DFT results

crystal  case  functional  remark  dissociation energy at 0 K [eV]
gas-phase dissociation SnCpMe3⁺ → SnMe3⁺ + Cp  -  ωB97M-V//ωB97X-D3(BJ)  not checked against measurements  1.30
gas-phase dissociation SnF4(NCMe)⁺ (rearranged) → SnF4 + MeCN⁺  NCMe: acetonitrile  ωB97M-V//ωB97X-D3(BJ)  not checked against measurements  1.69
the gas-phase dissociation BeF2⁻ → BeF⁻ + F  -  ωB97M-V//ωB97X-D3(BJ)  not checked against measurements; the ion is at best metastable  5.97
dissociation of InOI⁻ into InI⁻ and O in the gas phase  -  ωB97M-V//ωB97X-D3(BJ)  not checked against measurements  3.70
the gas-phase dissociation MoCp(OH)⁺ → MoCp⁺ + OH  -  ωB97M-V//ωB97X-D3(BJ)  not checked against measurements  4.90
gas-phase dissociation NbF5(C2H4)⁺ (in loosely held pieces) → NbF5⁺ + C2H4  -  ωB97M-V//ωB97X-D3(BJ)  not checked against measurements; DFT may falsely share the charge between the ion's pieces  3.52
the gas-phase dissociation MeSH⁺ → CH2SH + H⁺  parent molecule: methanethiol  ωB97M-V//ωB97X-D3(BJ)  not checked against measurements  8.13
gas-phase dissociation AlMe(SMe)⁺ → AlMe + SMe⁺  -  ωB97M-V//ωB97X-D3(BJ)  not checked against measurements  5.01